First-principles data

Calculations on Ba2SrTi3O9 in P-3m1 with r2SCAN meta-GGA (remark: doubtful: the cell and its end members may not have kept one structure) yield a mixing enthalpy with respect to Pm-3m BaTiO3 and Pm-3m SrTiO3 of 4.656 meV atom⁻¹.
Calculations on BaSr2Ti3O9 in P-3m1 with GGA-PBE (remark: doubtful: it includes the strain energy of another functional's geometry) yield a mixing enthalpy with respect to Pm-3m BaTiO3 and Pm-3m SrTiO3 of 3.898 meV atom⁻¹.